Simulation summary

r2SCAN predicts that rhombohedral RbNa2Cu3P2 (R-3m, no. 166) has an enthalpy of formation of -0.42 eV atom⁻¹. r2SCAN predicts that orthorhombic Rh3Al5 (Cmmm, no. 65) has a volume per atom of 13.9 Å3/atom. r2SCAN+rVV10 gives C13H10BrNO2 (P-1) a volume per atom of 10.3 Å3/atom. r2SCAN+U gives triclinic Cs3MnO3 (P-1, no. 2) a 24 component of the elastic stiffness tensor in Voigt notation of -9.0 GPa, a 25 component of the elastic stiffness tensor in Voigt notation of 3.3 GPa, a 26 component of the elastic stiffness tensor in Voigt notation of 2.5 GPa, a 34 component of the elastic stiffness tensor in Voigt notation of -9.7 GPa, a 35 component of the elastic stiffness tensor in Voigt notation of 3.3 GPa and a 36 component of the elastic stiffness tensor in Voigt notation of 0.2 GPa. r2SCAN predicts that tetragonal La5CO4 (I4/m, no. 87) has a shear modulus of 65.3 GPa, an elastic modulus (E) of 167 GPa, a negative ratio of transverse to axial strain of 0.28, a D_calc of 7.17 g/cm^3, a bulk modulus B of 124 GPa and a Ranganathan–Ostoja-Starzewski anisotropy index of 0.25. r2SCAN gives Ba4PtAu (P4/mmm) a ρλ product along the least favorable axis of 30.1 ×10⁻¹⁶ Ω m². r2SCAN predicts that La4MgIn (C2/m) has a D_calc of 5.85 g/cm^3. r2SCAN+rVV10 gives monoclinic C2H12O4S (P21/c, no. 14) an electron occupation of the 2p subshell per carbon atom of 3.4, a VBM-referenced center of mass of the occupied C 2p partial DOS of -4.82 eV, an electron occupation of the 1s subshell per hydrogen atom of 0.5, a VBM-referenced center of mass of the occupied H 1s partial DOS of -5.74 eV, an electron occupation of the 2p subshell per oxygen atom of 5.0 and a VBM-referenced center of mass of the occupied O 2p partial DOS of -3.50 eV. HSE06 predicts that orthorhombic KMgRhF6 (Imma, no. 74) has a calculated smallest valence-to-conduction band separation at the same k-point of 3.81 eV and a calculated Eg (with SOC) of 3.74 eV. r2SCAN predicts that monoclinic MgAg6Ga2 (C2/m, no. 12) has a Mg-site Vzz of -0.25 ×10²¹ V/m², an asymmetry parameter of the electric field gradient at Mg of 0.52, an absolute value of eQV_zz/h at the magnesium nucleus of 1.18 MHz, a Mg NQR frequency ν_NQR (highest line) of 0.339 MHz, a Ga-site Vzz of 1.08 ×10²¹ V/m² and an asymmetry parameter of the electric field gradient at Ga of 0.70. r2SCAN gives PrRu4Sb12 (Im-3) a Fermi-level density of states g(EF) in the presence of SOC of 0.47 per eV per atom. r2SCAN predicts that monoclinic CaZrGeO5 (C2/c, no. 15) has an absolute value of eQV_zz/h at the zirconium nucleus of 57.3 MHz, a Zr NQR frequency ν_NQR (highest line) of 16.6 MHz, a Ge-site Vzz of 2.67 ×10²¹ V/m², an asymmetry parameter of the electric field gradient at Ge of 0.82, an absolute value of eQV_zz/h at the germanium nucleus of 12.7 MHz and a Ge NQR frequency ν_NQR (highest line) of 1.99 MHz. r2SCAN predicts that trigonal Hf6CN (P-31c, no. 163) has a calculated Eg (with SOC) of 0.00 eV. r2SCAN+rVV10 shifted to the HSE06 gap gives monoclinic Ca3HoSb3 (Cc, no. 9) a refractive index nb at 589 nm of 3.94, a n(589 nm) at 47° from c of 3.95 and a refractive index for 589 nm light polarised at an angle of 12° to the a-axis of 4.01. r2SCAN predicts that monoclinic Li2Mg3PaSe6 (C2/m, no. 12) has an enthalpy of formation of -1.52 eV atom⁻¹. r2SCAN gives Mg16InAl12 (Cm) a 11 component of the elastic stiffness tensor in Voigt notation of 100 GPa, a 12 component of the elastic stiffness tensor in Voigt notation of 29.8 GPa, a 13 component of the elastic stiffness tensor in Voigt notation of 31.6 GPa, a 22 component of the elastic stiffness tensor in Voigt notation of 89.2 GPa, a 23 component of the elastic stiffness tensor in Voigt notation of 46.9 GPa and a 33 component of the elastic stiffness tensor in Voigt notation of 82.7 GPa. r2SCAN gives monoclinic Fe2Al (C2/m, no. 12) an unscreened Drude plasma frequency ħω_p of 5.39 eV, a minimum unscreened plasma energy over polarizations of 4.89 eV, a lowest bulk plasmon energy of 17.49 eV, a plasmonic quality factor −ε1/ε2 at 633 nm of 0.27, a solar energy absorption of an opaque layer of 38 % and a light transmittance τv of a 10 nm layer of 30 %. r2SCAN gives rhombohedral LaNiRu2Ga4 (R-3m, no. 166) a lightness (L*) of 77, a CIE 1976 a* coordinate of -1, a b* of 0.00 and a metric chroma C*ab of 1. r2SCAN+rVV10 predicts that tetragonal TlAgI2 (I4/mcm, no. 140) has a shear modulus of 10.0 GPa, an elastic modulus (E) of 26.4 GPa, a negative ratio of transverse to axial strain of 0.32, a D_calc of 7.14 g/cm^3, a bulk modulus B of 24.7 GPa and a Ranganathan–Ostoja-Starzewski anisotropy index of 0.09. r2SCAN gives orthorhombic LaYRhPt (Amm2, no. 38) a lightness (L*) of 77, a CIE 1976 a* coordinate of 0.00, a b* of 1 and a metric chroma C*ab of 1. r2SCAN+rVV10 predicts that monoclinic Rb2Ag2ThS4 (C2/m, no. 12) has an effective electron mass in the b direction of 0.60 m₀, an electron effective mass at 14° from the c axis of 0.61 m₀ and an effective mass of electrons at an angle of 14° to the normal of the (100) plane of 1.9 m₀. r2SCAN predicts that SmRhIn2 (Cmcm) has a bulk modulus B0 of 93 GPa. r2SCAN gives hexagonal Y3PtGa3Ge2 (P-62m, no. 189) a lightness (L*) of 77, a CIE 1976 a* coordinate of 2, a b* of -5 and a metric chroma C*ab of 5. r2SCAN+rVV10 shifted to the HSE06 gap gives monoclinic C3H16N2O8P2 (C2/c, no. 15) a n(589 nm) at 22° from c of 1.56, a refractive index nb at 589 nm of 1.58 and a refractive index for 589 nm light polarised at an angle of 15° to the a-axis of 1.58. r2SCAN+rVV10 gives rhombohedral CsEuS2 (R-3m, no. 166) a shear modulus of 21.8 GPa, an elastic modulus (E) of 55.3 GPa, a negative ratio of transverse to axial strain of 0.27, a D_calc of 4.78 g/cm^3, a bulk modulus B of 39.8 GPa and a Ranganathan–Ostoja-Starzewski anisotropy index of 0.74. r2SCAN predicts that hexagonal LaCo4Cu (P-6m2, no. 187) has a lightness (L*) of 81, a CIE 1976 a* coordinate of -1, a b* of 5 and a metric chroma C*ab of 5. r2SCAN+U predicts that orthorhombic NiCoGeO4 (Imma, no. 74) has a conduction-band effective mass of 0.36 m₀. r2SCAN gives tetragonal Ru2ZrGa (P4/mmm, no. 123) a volume per atom of 15.4 Å3/atom. r2SCAN predicts that rhombohedral SrSn2 (R-3m, no. 166) has a lightness (L*) of 77, a CIE 1976 a* coordinate of -2, a b* of -3 and a metric chroma C*ab of 4. r2SCAN gives NbWFe4 (P-3m1) a ρλ product along the least favorable axis of 21.3 ×10⁻¹⁶ Ω m² and a charge-current spin polarization Pj of 3 %. r2SCAN gives Na10SrSn12 (I-43m) a 11 component of the elastic stiffness tensor in Voigt notation of 34.1 GPa, a 12 component of the elastic stiffness tensor in Voigt notation of 17.7 GPa and a 44 component of the elastic stiffness tensor in Voigt notation of 16.2 GPa. r2SCAN predicts that Sr2MgIr4Ga3 (P-4m2) has an imaginary part of the interband dielectric function at 0.5 eV of 64, an imaginary part of the interband dielectric function at 0.75 eV of 42, an imaginary part of the interband dielectric function at 1 eV of 31, an imaginary part of the interband dielectric function at 1.25 eV of 23, an imaginary part of the interband dielectric function at 1.5 eV of 23 and an imaginary part of the interband dielectric function at 2 eV of 21.